First-principles data

## CH<sub>3</sub>CH<sub>2</sub>I* → C<sub>2</sub>H<sub>5</sub>* + I* on Ru(0001) precovered with 2.9 PF<sub>3</sub>/nm², lateral cell area: 1.02 nm²
harmonic transition-state theory on optB88-vdW//rev-vdW-DF2 results
remark: the same calculation in rev-vdW-DF2 missed its lab check on clean surfaces' barriers; any barrier to entering the layer is left out
log10(reaction probability per collision from the gas) at 300 °C, site blocking by the layer ignored: 0.0

## the reaction Rh(C2H4)2(acac)* → Rh(CH3C(O)CHC(CH2)O)(C2H4)2* + H* on Rh(211) precovered with 7.9 O per nm², 1.78 nm² cell, acac: acetylacetonate
harmonic transition-state theory on rev-vdW-DF2 results
remark: this method missed its lab check on clean surfaces' barriers; the surface itself rearranges; any barrier to entering the layer is left out; may be too fast, as any rise to the separated fragments isn't counted
log10(reaction probability per collision from the gas) at 300 °C, site blocking by the layer ignored: -5.2